DFT results

CdScInSe4 [P222] | MACE-MPA-0 (machine-learned potential) | formation energy per atom: -0.88 eV per atom
Ba₃SiO₅ [I4/mcm, no. 140] | r2SCAN meta-GGA | formation energy per atom: -3.16 eV per atom
ScVMnCo [P4mm, no. 99] | MACE-MPA-0 (machine-learned potential) | formation energy per atom: -0.17 eV per atom
Ni₄HfZrSi₄ [Cmmm, no. 65] | DFT (PBE) (remark: doubtful: it includes the strain energy of another functional's geometry) | formation energy per atom: -0.78 eV per atom
BaAl4 [I4/mmm] | DFT (PBEsol) (remark: doubtful: it includes the strain energy of another functional's geometry) | formation energy per atom: -0.25 eV per atom [expt.: formation enthalpy -0.243 eV/atom (298 K)]
Ge₂CO₂ [I4̄m2, no. 119], ultrathin sheet, thickness 1 layer | PBE+D3(BJ) | formation energy per atom: -0.64 eV per atom
Cd2Zn2TeSe3 [R3m] | PBE+D3(BJ) (remark: doubtful: it includes the strain energy of another functional's geometry) | formation energy per atom: -0.45 eV per atom
Nb₃Co₈Al [C2/m, no. 12] | DFT (PBE) | formation energy per atom: -0.25 eV per atom
Li4V2MoWO8 [P-1] | r2SCAN meta-GGA | formation energy per atom: -2.20 eV per atom
VHfS₄ [P2/m, no. 10], ultrathin sheet, thickness 1 layer | MACE-MPA-0 (machine-learned potential) (remark: doubtful: it includes the strain energy of another functional's geometry) | formation energy per atom: -1.16 eV per atom
Co₂TiSnO₆ [R3, no. 146] | DFT (PBE) (remark: doubtful: it includes the strain energy of another functional's geometry) | formation energy per atom: -1.55 eV per atom
HfMoN2 [P-6m2] | DFT-LDA (remark: doubtful: it includes the strain energy of another functional's geometry) | formation energy per atom: -1.29 eV per atom
Y₂TaNbO₈ [C222, no. 21] | DFT (PBEsol) | formation energy per atom: -3.20 eV per atom
BPS₄ [I4̄, no. 82] | MACE-MPA-0 (machine-learned potential) | formation energy per atom: -0.26 eV per atom
YCo₃NiB [P6/mmm, no. 191] | SevenNet-l3i5 (machine-learned potential) | formation energy per atom: -0.36 eV per atom
BaNCSCl [P2₁/m, no. 11] | DFT (PBEsol) | formation energy per atom: -1.14 eV per atom